Computed values

1. MoRu$_{3}$ (P6$_{3}$/mmc, #194): r2SCAN axial thermal expansivity (1/a)(da/dT) at 300 K 6.0 ppm/°C, linear thermal expansion coefficient α$_{b}$ at 300 K 6.0 ppm/°C, c-axis CTE at 300 K 8.7 ppm/°C
2. corundum-type Mg$_{4}$Ta$_{2}$O$_{9}$: r2SCAN axial thermal expansivity (1/a)(da/dT) at 300 K 7.9 ppm/°C, linear thermal expansion coefficient α$_{b}$ at 300 K 7.9 ppm/°C, c-axis CTE at 300 K 9.0 ppm/°C